{"formula": "TiN(001)/m-HfO2(010)/TiN(001) (+7.5 O/nm²)", "case": "Hf atom (bonded to 7 O at 2.01 to 2.30 Å; 3.1 Å from the defect's centre; 3.1 Å into the monoclinic HfO2(010) from the electrode's outer plane) at interstitial H (2.1 Å into the monoclinic HfO2(010) from the electrode's outer plane) in a stack", "xc": "LAK ΔSCF on r2SCAN geometries", "remark": "atoms' shifts narrowly missed their lab check; one small model of the interface; the oxide's binding energies are probably too high", "E_B^F(Hf 4f, solid) − E_B^V(Hf 4f, HfF4 gas) [eV]": -8.56}